DFT results

CaN2F2 in C2/m by HSE06 → calculated smallest direct gap 8.58 eV, calculated band-gap energy (incl. SOC) 8.46 eV
PtC2N2H8Cl2 in No. 2 by r²SCAN+rVV10 → average Bader volume per N atom 11.1 Å3, average Bader volume per H atom 4.5 Å3, average Bader volume per Pt atom 19.1 Å3, average Bader volume per C atom 8.0 Å3, average Bader volume per Cl atom 27.9 Å3